Formula & Space group & Case & Theory & Remark & Highest optical phonon frequency at Γ [cm-1] \\
\hline
Mo$_{2}$W$_{7}$ & P$\bar{3}$m1 & - & PET-OMat-S (machine-learned potential) & without LO-TO splitting & 223 \\
Ba$_{3}$Bi$_{4}$O$_{9}$ & R32 & - & MACE-MPA-0 (machine-learned potential) & without LO-TO splitting & 618 \\
In$_{8}$P$_{3}$Sb$_{5}$ & P3m1 & - & PET-OMAD-S (machine-learned potential) & without LO-TO splitting & 303 \\
PbHg$_{5}$Se$_{6}$ & C2/m & - & GGA-PBEsol & without LO-TO splitting & 145 \\
Li2RhGa & F-43m & +2.4% biaxial strain in the (001) plane, other dimensions held & N12 & doubtful: the differences between the cells may be largely numerical noise or rounding; without LO-TO splitting & 460 \\
Ce$_{2}$FeGe$_{4}$ & Amm2 & - & PET-OMat-S (machine-learned potential) & without LO-TO splitting & 286 \\
PbZrN$_{2}$ & R$\bar{3}$m & - & PET-OMAD-S (machine-learned potential) & without LO-TO splitting & 529 \\
MgAg2SiS2Se2 & C2 & - & PET-MAD-S 1.6 (machine-learned potential) & without LO-TO splitting & 481 \\
In3SnBi & P21/m & - & r²SCAN & without LO-TO splitting & 117 \\
SrMg2Ag & Cmcm & - & PET-OMat-S (machine-learned potential) & without LO-TO splitting & 211 \\
C$_{10}$H$_{24}$As$_{2}$O$_{4}$ & C2/m & - & rVV10 & without LO-TO splitting & 3036 \\
Sr$_{3}$Bi$_{2}$Te$_{6}$ & R$\bar{3}$m & - & MACE-MPA-0+D3(BJ) (machine-learned potential) & without LO-TO splitting & 159 \\